First-principles data

bare Mo(110) surface, reaction [C6H17N2Si]* + Mo(MeCp)(CO)2(NO) → [C6H17N2Si]Mo(MeCp)(CO)(NO)* + CO (Mo(MeCp)(CO)2(NO) = dicarbonyl(methylcyclopentadienyl)(nitrosyl)molybdenum) at a full inhibitor layer of bis(dimethylamino)dimethylsilane (bound by SiMe2(NMe2)2 → SiC6H17N2* + ½ H2; 2.0 per nm²), 1.54 nm² cell; rev-vdW-DF2//r²SCAN+rVV10 (remark: not checked against measurements; the separated products may be too high); ΔE_rxn (separated reactants → separated products): 1.18 eV